Calculated properties

CuNiTe, (001)-oriented film, approximately 12 Å thick, indexed in the unit cell of the ordered structure by GGA-PBEsol => work function 4.28 eV
Ni2YMgSi2 (P-3m1), (11-20) face, 4.0 Å slab by BLYP => work function 3.26 eV
MnZrGe (Pnma), (010) face, 3.7 Å slab by SCAN+rVV10 (remark: doubtful: it includes the strain energy of another functional's geometry) => surface energy 2.07 J/m2
CaRuPd2Ga4 (R-3m), Sr substituting for Ca, 1 in 4 by HSE06 hybrid DFT => substitution energy -0.03 eV